First-principles data

Within r²SCAN with HSE06 band edges, a Eu-on-Ba substitution (EuBa) in Ba3NF3 (P2_1/m, No. 11) (2e site (0.08, 0.25, 0.37), in equilibrium with the decomposition products of the host) is found to have a formation energy with Fermi level in mid gap of 0.62 eV. A La-on-Ba substitution (LaBa) in pseudowollastonite-type BaGeO3 (C2/c, No. 15) (8f site at (0.09, 0.24, 0.5), most favorable growth conditions for the defect) was studied in r²SCAN with HSE06 band edges, where its formation energy with Fermi level in mid gap equals -0.36 eV. Within r²SCAN+rVV10 with HSE06 band edges, antisite O on the Cl sublattice (OCl) in SrSn2Cl6·5H2O (C2/c, No. 15) (8f (0.14, 0.17, 0.96), at equilibrium with the competing phases the host would decompose into) is found to have a formation energy with Fermi level in mid gap of 1.02 eV. Within r²SCAN with HSE06 band edges, a native O interstitial (O_i) in Zn3(AsO4)2 (P2_1/c, No. 14) (at the chemical potential limit most favorable to the defect) is found to have a formation energy with Fermi level in mid gap of 2.79 eV. Within r²SCAN with HSE06 band edges, a Gd-on-Bi substitution (GdBi) in BiCuOSe (P4/nmm, No. 129) (at the chemical potential limit most favorable to the defect) is found to have a formation energy with Fermi level in mid gap of 0.20 eV. A Mn-on-Zr substitution (MnZr) in Ca2ZrTiSi2O10 (P-1, No. 2) (at the chemical potential limit most favorable to the defect) was studied in r²SCAN with HSE06 band edges (remark: further charges may be stable), where its formation energy with Fermi level in mid gap equals 0.54 eV. Within r²SCAN with HSE06 band edges, a N-on-O substitution (NO) in SrCa2O3 (P-3m1, No. 164) (1b site (0, 0, 0.5), under growth conditions most favorable to the defect) is found to have a formation energy with Fermi level in mid gap of 1.22 eV. Within r²SCAN with HSE06 band edges, a K-on-Ba substitution (KBa) in tetragonal double perovskite Ba2YTaO6 (at the chemical potential limit most favorable to the defect) is found to have a formation energy with Fermi level in mid gap of -0.54 eV. Within r²SCAN with HSE06 band edges, a Mo-on-vanadium substitution (Mo_V) in BaV8O21 (P-1, No. 2) (Wyckoff 2i, x = 0.46, y = 0.18, z = 0.08, growth conditions giving the defect its lowest formation energy) (remark: further charges may be stable) is found to have a formation energy with Fermi level in mid gap of -0.92 eV. Within r²SCAN with HSE06 band edges, an Al-on-Hf substitution (AlHf) in ordered Hf0.75Ti0.25O2 (P-1, No. 2) (Wyckoff 2i, x = 0.22, y = 0.29, z = 0.48, growth conditions giving the defect its lowest formation energy) is found to have a formation energy with Fermi level in mid gap of 1.14 eV. V on Mg's site in Ca2Mg(PO4)2·2H2O (P-1) (in the growth that favours it most) was studied in r²SCAN with HSE06 band edges, where its formation energy with Fermi level in mid gap equals 1.24 eV. A Zn-on-Li substitution (ZnLi) in Li2W2O7 (P-1, No. 2) (Wyckoff 2i, x = 0.14, y = 0.5, z = 0.77, growth conditions giving the defect its lowest formation energy) was studied in r²SCAN with HSE06 band edges (remark: further charges may be stable), where its formation energy with Fermi level in mid gap equals -0.56 eV. A La-on-Ba substitution (LaBa) in BaTa2O6 (P-31m, No. 162) (at the chemical potential limit most favorable to the defect) was studied in r²SCAN with HSE06 band edges, where its formation energy with Fermi level in mid gap equals -0.46 eV. A Si-on-Al substitution (SiAl) in ZnAlON (Pmc2_1, No. 26) (in equilibrium with the competing phases the host would decompose into) was studied in r²SCAN with HSE06 band edges, where its formation energy with Fermi level in mid gap equals 0.51 eV. Within r²SCAN with HSE06 band edges, Al on Ge's site in Mg6GeO8 (Fm-3m) (in the growth that favours it most) (remark: further charges may be stable) is found to have a formation energy with Fermi level in mid gap of 0.28 eV. Within r²SCAN with HSE06 band edges, Cd on Mg's site in MgCd7O8 (P3m1) (in the growth that favours it most) (remark: Its formation energy is below zero at every Fermi level, so either the crystal takes up this defect in bulk, or a competing phase that would limit it isn't listed) is found to have a formation energy with Fermi level in mid gap of -0.16 eV.